Calculated properties

Crystal	Symmetry	System	Theory	Result
Sc6O6SeS2	P-31m	-	MACE-MPA-0 (machine-learned potential)	shear modulus (Hill average) 74.96 GPa; Young's modulus (Hill average) 188.3 GPa; elastic constant C11 228.2 GPa; elastic constant C12 88.23 GPa; elastic constant C13 76.25 GPa; elastic constant C33 219.5 GPa
In<sub>2</sub>Al<sub>6</sub>As<sub>7</sub>Sb	P3m1	-	PET-OMat-S (machine-learned potential)	shear modulus (Hill average) 31.34 GPa; Young's modulus (Hill average) 79.50 GPa; elastic constant C11 98.32 GPa; elastic constant C12 36.04 GPa; elastic constant C13 31.77 GPa; elastic constant C33 120.2 GPa
Pt8GaGe2	Immm	-	PET-OMat-S (machine-learned potential)	shear modulus (Hill average) 42.69 GPa; Young's modulus (Hill average) 119.0 GPa; Poisson's ratio (Hill average) 0.393; longitudinal speed of sound in a polycrystal 3.790 km/s; transverse speed of sound in a polycrystal 1.589 km/s; elastic Debye temperature 213.0 K
MgZn<sub>2</sub>SeTe<sub>2</sub>	P3m1	-	PET-OMat-S (machine-learned potential)	shear modulus (Hill average) 18.16 GPa; Young's modulus (Hill average) 47.63 GPa; elastic constant C11 68.50 GPa; elastic constant C12 29.80 GPa; elastic constant C13 25.12 GPa; elastic constant C33 81.90 GPa
PtCoAl	Pnma	-	EAM (force field)	shear modulus (Hill average) 57.78 GPa; Young's modulus (Hill average) 157.3 GPa; energy relative to the C2/m structure 3.61 meV/atom; Poisson's ratio (Hill average) 0.361; longitudinal speed of sound in a polycrystal 4.844 km/s; transverse speed of sound in a polycrystal 2.258 km/s
W<sub>2</sub>Mo<sub>5</sub>Co	Pmmm	-	EAM (force field)	shear modulus (Hill average) 117.1 GPa; Young's modulus (Hill average) 306.5 GPa; Poisson's ratio (Hill average) 0.309; longitudinal speed of sound in a polycrystal 5.888 km/s; transverse speed of sound in a polycrystal 3.095 km/s; elastic Debye temperature 414.2 K
RbPtO<sub>6</sub>I	P312	-	DFT (PBEsol)	shear modulus (Hill average) 25.42 GPa; Young's modulus (Hill average) 66.36 GPa; elastic constant C11 160.3 GPa; elastic constant C12 82.84 GPa; elastic constant C13 20.76 GPa
WMo<sub>3</sub>S<sub>6</sub>Se<sub>2</sub>	Imm2	-	SevenNet-0+D3(BJ) (machine-learned potential)	shear modulus (Hill average) 26.73 GPa; Young's modulus (Hill average) 69.46 GPa; Poisson's ratio (Hill average) 0.299
Sn10SSeTe8	C2/m	-	PET-OMat-S (machine-learned potential)	shear modulus (Hill average) 20.02 GPa; Young's modulus (Hill average) 50.83 GPa; Poisson's ratio (Hill average) 0.270; longitudinal speed of sound in a polycrystal 3.230 km/s; transverse speed of sound in a polycrystal 1.814 km/s; elastic Debye temperature 190.0 K
Nb<sub>2</sub>Rh<sub>2</sub>GaBi	I-42d	-	MACE-MPA-0 (machine-learned potential)	shear modulus (Hill average) 57.72 GPa; Young's modulus (Hill average) 153.6 GPa; elastic constant C11 210.5 GPa; elastic constant C12 120.5 GPa; elastic constant C13 119.0 GPa; elastic constant C33 224.7 GPa
MgAl<sub>2</sub>PbO<sub>6</sub>	R3	on the lattice of MgAl2GeO6	MACE-MPA-0 (machine-learned potential)	shear modulus (Hill average) 107.9 GPa; Young's modulus (Hill average) 284.9 GPa; elastic constant C11 464.0 GPa; elastic constant C12 244.9 GPa; elastic constant C13 174.5 GPa; elastic constant C33 324.7 GPa
TlGaTe2	I4/mcm	-	DFT (PBEsol)	shear modulus (Hill average) 16.47 GPa; Young's modulus (Hill average) 41.48 GPa; elastic constant C11 42.62 GPa; elastic constant C12 19.05 GPa; elastic constant C13 17.56 GPa; elastic constant C33 69.89 GPa